DFT results

We ran HSE on Fe<sub>Ti</sub> in anatase TiO<sub>2</sub> (charge +2, spin 2, about Cs symmetry, nucleus: O with 1 Fe at 1.84 Å and 2 Ti at 1.98 Å, 1.84 Å from the atom with the most spin) (remark: a lower, rearranged state exists) and found that its principal ¹⁷O hyperfine value (smallest in size) is -2.32 MHz, its principal ¹⁷O hyperfine value (middle in size) is 6.61 MHz, its principal ¹⁷O hyperfine value (largest in size) is -12.6 MHz and its core-polarization part of the isotropic ¹⁷O hyperfine coupling is 0.42 MHz.
We ran PBEsol at r2SCAN's lattice on the N<sub>Si</sub>–S<sub>Si</sub> center in diamond cubic Si (charge 0, C3v symmetry, local vibrational mode: the only one, 2-fold degenerate) and found that its harmonic wavenumber (64-site cell, one k-point) is 670 cm-1.
We ran LAK on r2SCAN geometries on an In atom (bonded to 6 O; 3.76 Å from the defect) at interstitial H (charge +1; as a hydroxyl; nearest metals Ga at 2.4 Å, Zn at 2.4 Å, Zn at 2.5 Å, Zn at 2.8 Å and Ga at 2.9 Å) in non-crystalline InGaZnO<sub>4</sub> (remark: such values missed their lab check, which had only other elements; a learned potential made the glass) and found that its quadrupole coupling C_Q of ¹¹⁵In is 135 MHz.
We ran DD-RSH-CAM on Ta<sub>i</sub> in CuAu-I GaAlAs<sub>2</sub> (ordered alloy) and found that its distance from the Ta atom to its nearest neighbour, Ga (charge +2) is 2.68 Å, its distance from the Ta atom to its nearest neighbour, Ga (charge +1) is 2.60 Å, its distance from the Ta atom to its nearest neighbour, Ga (charge 0) is 2.56 Å and its distance from the Ta atom to its nearest neighbour, Ga (charge -1) is 2.55 Å.
We ran transition-state theory on r2SCAN+rVV10 on the etch step (*Ge)2GeF2 + HF(g) → (*Ge)GeF3 + *GeH (HF breaking the Ge-Ge back bond; once the site has reacted with 1 HF) on Si<sub>0.5</sub>Ge<sub>0.5</sub>(100)-(2×1) surface, each dimer atom capped by one H (1.22 nm² surface cell) (remark: this method missed its lab check on barriers; one random arrangement of the alloy) and found that its log10 of the rate of crossing the barrier in s⁻¹ (from the gas at 1 Torr, per free site, 25 °C) is -18.5, its log10 of the rate of crossing the barrier in s⁻¹ (from the gas at 1 Torr, per free site, 250 °C) is -9.3, its log10 of the rate of crossing the barrier in s⁻¹ (from the gas at 1 Torr, per free site, 600 °C) is -4.2, its log10 of the rate constant of crossing the barrier in s⁻¹ (from the adsorbed state, 25 °C) is -16.0, its log10 of the rate constant of crossing the barrier in s⁻¹ (from the adsorbed state, 250 °C) is -3.7 and its log10 of the rate constant of crossing the barrier in s⁻¹ (from the adsorbed state, 600 °C) is 2.8.
We ran r2SCAN-D4//ωB97X-D3(BJ) on the gas-phase ion-pair formation e⁻ + MoEt → Mo⁺ + C2H5⁻ + e⁻ (remark: not checked against measurements) and found that its thermochemical threshold energy at 0 K is 9.65 eV.
When the reaction Ru(CH3C(CH)CHC(CH2)CH3)(dmpd)* → Ru(dmpd)* + CH3C(CH)CHC(CH2)CH3* on Ru(0001) (dmpd: 2,4-dimethylpentadienyl) is calculated with harmonic transition-state theory on RPBE//rev-vdW-DF2, the log10 of the forward rate constant in s⁻¹ (200 °C) is 10.3, the log10 of the forward rate constant in s⁻¹ (300 °C) is 11.0, the log10 of the forward rate constant in s⁻¹ (400 °C) is 11.4 and the log10 of the backward rate constant in s⁻¹ (300 °C, per site at unit coverages) is 4.7.
We ran ωB97M-V without VV10//ωB97X-D3(BJ) on gaseous InO (name: indium monoxide) (remark: not checked against measurements) and found that its mean static electronic polarizability is 7.59 Å³.
We ran r2SCAN+rVV10 on H2O adsorbed on GaAs(100)-(2×2), ending in As-S pairs (coverage 0.78 per nm², intact) and found that its shortest hydrogen bond (O-H···S, from the adsorbate's H to the acceptor) is 2.46 Å and its largest change in O-H bond length on adsorption is 0.008 Å.
We ran transition-state theory on ωB97M-V//PBE0-D3(BJ) on the gas-phase reaction Hf(OEt)4 + H2S → Hf(OEt)3(SH) + EtOH (remark: not checked against measurements; the saddle lies below the separated products; the barrier from the reactants' complex may be much higher) and found that its log10 of the rate per molecule in s⁻¹ under 100 Pa of the co-reactant (200 °C) is -0.5, its log10 of the rate per molecule in s⁻¹ under 100 Pa of the co-reactant (300 °C) is -0.2 and its log10 of the rate per molecule in s⁻¹ under 100 Pa of the co-reactant (400 °C) is 0.0.
We ran ωB97X-D3(BJ) on the transition state of the gas-phase oxygen transfer MoO2I2 + CO → MoOI2 + CO2 (on the S = 0 spin surface) and found that its magnitude of the imaginary frequency is 573 cm-1, its Mo-C distance (additional bond between the two reactants) is 2.06 Å, its Mo-C Mayer bond order (additional bond between the two reactants) is 0.68 and its total Hirshfeld charge on the first reactant's atoms is -0.02 e.
We ran RPBE on AlN (P6<sub>3</sub>mc, #186) (wurtzite-type, compressed along [2-1-10] with transverse and shear stresses relaxed to zero) (remark: past the first instability in r2SCAN) and found that its true compressive stress (at 16% compressive strain) is 79.3 GPa, its true compressive stress (at 18% compressive strain) is 95.5 GPa, its true compressive stress (at 20% compressive strain) is 115.7 GPa, its true compressive stress (at 22% compressive strain) is 136.6 GPa, its true compressive stress (at 24% compressive strain) is 163.0 GPa and its true compressive stress (at 26% compressive strain) is 190.1 GPa.
We ran optB88-vdW//rev-vdW-DF2 on the elementary step *NO → *N + *O on the Al-terminated (001) surface of θ-phase CuAl<sub>2</sub> (remark: not checked against measurements) and found that its reaction energy (each species adsorbed separately) is -3.76 eV.
We ran HSE06 on r2SCAN geometries on C-substituted GaAs (F-43m, 3.12% C occupancy on the As site, 6.9×10²⁰ cm⁻³) (regularly spaced neutral dopants, constrained to the pristine r2SCAN cell, no SO coupling) (remark: not checked against measurements) and found that its shift of the valence band edge on doping (aligned at the host's cores) is 0.052 eV, its spectral weight kept by the valence band edge is 98 %, its share of the valence band edge on C is 1.6 %, its shift of the conduction band edge on doping (aligned at the host's cores) is -0.131 eV, its spectral weight kept by the conduction band edge is 87 % and its share of the conduction band edge on C is 3.3 %.
When interstitial-type H defect near the interface of a monoclinic HfO<sub>2</sub>(001) layer on non-crystalline SiO<sub>2</sub> (z = 1.5 Å into a-SiO<sub>2</sub> (z = 0 at interface 1), nearest bonded atoms 1 O at q = +1 and 1 Si at q = -1) is calculated with TASK (remark: one site in one model; a metastable level in HSE06; the H stays a proton, with its electrons on the stack's own atoms; the same calculation in HSE06 missed its lab check), the transition level above valence band of monoclinic HfO2 (+1/0) is 4.92 eV and the transition level above valence band of monoclinic HfO2 (0/-1) is 2.10 eV.
When an unsupported 8-cation-layer slab model of the (10-10) surface of α-Al<sub>2</sub>O<sub>3</sub> (corundum, R-3c) (indexed on a 4.8 × 4.8 × 13.0 Å cell, 2×1 cell, bare, doped with 2 Mg for Al and 1 O vacancy per 123 Å² cell, dopants in the outermost cation layer) is calculated with LDA on r2SCAN+rVV10 geometries (remark: not checked against measurements), the solution energy (taking up rock-salt MgO and giving off corundum) is -0.102 eV per Mg and the change on doping in the vacuum-level step (face near the dopants minus far face) is -0.76 eV.